Simulation summary

[DFT (r2SCAN)] orthorhombic CoNpGe2 in Cmcm: shortest Co–Ge bond length = 2.27 Å, shortest Np–Ge bond length = 3.11 Å
[DFT (r2SCAN)] tetragonal Sn4GaPd3Ba2 in P-4m2: number of electrons in occupied 4p states per Ga atom = 2.3, occupied Ga 4p band center relative to the Fermi level = -3.46 eV, number of electrons in occupied 5s states per Sn atom = 1.5, occupied Sn 5s band center relative to the Fermi level = -7.32 eV, number of electrons in occupied 5p states per Sn atom = 2.9, occupied Sn 5p band center relative to the Fermi level = -2.60 eV